Computed values

Formula, Space group, System, Method, Remark, Surface energy [J/m²]
Lu2In, "P6_3/mmc, No. 194", (21-30)-oriented surface, r2SCAN, -, 1.12
CaPtIn2, Cmcm, (112) surface, r²SCAN+rVV10, -, 1.09
Ba5Bi3O, "I4/mcm, No. 140", (100)-oriented surface, r2SCAN, -, 0.43
radium difluoride, "Fm-3m, No. 225", (211)-oriented surface, r2SCAN, -, 0.49
Y3In2Ga3O12 garnet, -, (211)-oriented surface, r2SCAN, may be polar, 1.72
Ag2HgGeTe4, "I-4, No. 82", (110)-oriented surface, r²SCAN+rVV10, -, 0.43
HfSnO4, Cmmm, (100) surface, r2SCAN, -, 1.22
PrThCo4, Pmmm, (010) surface, r2SCAN, -, 1.69